Calculations on In2Al2Te5S (space group Cm) with HSE06+D3(BJ) yield a highest Gamma-point phonon wavenumber of the calculated cell of 418.5 cm⁻¹.
With PET-MAD-S 1.6 (machine-learned potential), we obtain for NaBa2TlI6 (space group R3) a formation energy of -1.81 eV atom⁻¹.
With DFT (PBEsol), we obtain for tetragonal RbKAgNbO4 (space group I-4) a bulk elastic modulus of 45 GPa.
With HSE06 hybrid DFT, we obtain for La2Ir2Ag (space group Immm) (on the lattice of La2Ir2Cu) a mean density of states in a window of roughly ±0.2 eV centred on EF of 0.507 states/eV per atom.